Q: What does r²SCAN give for As4 Ir3 Mg1 Sr2 (P-4m2)?
A: The unscreened plasma energy of free electrons is 4.09 eV, the least unscreened plasma energy over polarisations is 2.95 eV, the lowest plasmon is 16.76 eV, the plasmonic quality −ε1/ε2 at 633 nm is 0.34, the sunlight absorbed by an opaque piece is 45 % and the daylight through a 10 nm film is 50 %.

Q: What does HSE06 give for Bi1 Ce1 Rb2 Se4 (P2/m)?
A: The theoretical band gap is 2.40 eV.

Q: What does r²SCAN give for Eu3 Ga2 (C2/c)?
A: The log moment slope with log volume is 0.06 and the hydrostatic bulk modulus is 33.4 GPa.

Task: estimate the r²SCAN result for La1 Mn2 Rh3 (P6/mmm).
Answer: absorption of a small sphere in water (400 to 700 nm) 15 μm²/μm³ and absorption of a small sphere in water (700 to 1350 nm) 4.2 μm²/μm³

Q: What does r²SCAN give for FeIr (Pm-3m)?
A: The volume is 13.4 Å³/atom.

Task: estimate the r2SCAN+rVV10 result for Be2 Cl8 Cs1 Np1 (R-3).
Answer: energy above hull 55 meV/atom, cohesive energy 4.07 eV/atom, density 3.59 g/cm³ and formation energy with spin-orbit coupling -2.054 eV/atom

Q: What does r2SCAN+rVV10 give for CuSe6Cl2 (P-1)?
A: The energy above hull is 29 meV/atom, the cohesive energy is 2.79 eV/atom and the density is 4.50 g/cm³.

Q: What does r²SCAN give for La2VIr4Si3 (P-4m2) (remark: metallic, and in good metals electrons carry most of the heat)?
A: The bulk over shear modulus is 2.36, the longitudinal sound speed is 4.93 km/s, the transverse sound speed is 2.57 km/s, the mean sound speed is 2.87 km/s, the Debye temperature is 328 K and the minimum lattice thermal conductivity is 0.82 W/(m K).